{"formula": "Mo at the (11-22)[1-100] symmetric tilt grain boundary in hcp Ru", "case": "one solute atom per 0.95 nm²", "xc": "r2SCAN", "remark": "not checked against measurements; the host has moments that may be an artifact", "FS segregation energy with the solute staying at the site exposed by cleavage, substitutional site in bulk Ru as zero (negative = bound) [eV]": 0.05}